DFT results

Formula, Symmetry, Case, Theory, Result
Cd₆S₃SeTe₂, #156, (0001)-plane biaxial strain: +1.5%, Stillinger-Weber (force field), strain energy 3.918 meV per atom; mean in-plane stress (negative in compression) 1.466 GPa
SiGeO4, Cmmm, -1.5% biaxial strain in the (001) plane, PBEsol, strain energy 6.107 meV per atom; mean in-plane stress (negative in compression) -7.324 GPa
h-boron nitride, -, "+1.5% biaxial strain in (0001), no Poisson relaxation", r²SCAN+rVV10, strain energy 13.22 meV per atom; mean in-plane stress (negative in compression) 15.81 GPa
Zn₄GeSiO₈, #82, -0.75% uniaxial strain parallel to [001], PBEsol, strain energy 0.203 meV per atom; longitudinal stress in uniaxial tension (+) or compression (−) -0.533 GPa
Ga4SbP3As2, Cm, "+2% biaxial strain in the (001) plane, other dimensions held", PBEsol, strain energy 6.618 meV per atom; mean in-plane stress (negative in compression) 2.387 GPa
lithium ditungstate (Li₂W₂O₇), #2, (001)-plane biaxial strain: +1%, r2SCAN, strain energy 0.770 meV per atom; mean in-plane stress (negative in compression) 1.272 GPa
MgCdGa4O8, F-43m, "+2% uniaxial strain along [110], other dimensions held", PBEsol, strain energy 3.455 meV per atom; longitudinal stress in uniaxial tension (+) or compression (−) 5.363 GPa
Cd₂K₃Cl₇, #139, (100)-plane biaxial strain: -0.75%, PBE, strain energy 0.731 meV per atom; mean in-plane stress (negative in compression) -0.377 GPa
indium bismuthide (InBi), #216, (110)-plane biaxial strain: -0.8%, optB88-vdW, strain energy 0.739 meV per atom; mean in-plane stress (negative in compression) -0.388 GPa
LiMg2, P63/mmc, -2% uniaxial strain along [0001], PET-OMat-S (machine-learned potential), strain energy 1.533 meV per atom; longitudinal stress in uniaxial tension (+) or compression (−) -1.147 GPa
Al₃PAs₂, #156, "+1.5% biaxial strain in (0001), no Poisson relaxation", PBEsol, strain energy 5.553 meV per atom; mean in-plane stress (negative in compression) 2.665 GPa
AlGa₃O₆, #8, "-2.25% biaxial strain in (010), no Poisson relaxation", PBEsol, strain energy 14.95 meV per atom; mean in-plane stress (negative in compression) -10.27 GPa